Simulation summary

compound, symmetry, theory, remark, AFS (sum of spin-up and spin-down) [Å⁻²], average Fermi velocity [×10⁵ m/s], density of states at the Fermi level [states/(eV atom)]
B19 AuCd, -, hybrid DFT (HSE06), not checked against measurements, 32.4, 16.9, 0.229
D022 VNi3, -, DFT (r2SCAN), not checked against measurements, 25.4, 3.75, 0.536
Heusler Cu2TiAl, -, LAK, not checked against measurements, 26.5, 5.63, 0.391
C15 ZrMo2, Fd-3m, DFT-PBEsol, not checked against measurements, 26.8, 6.13, 0.529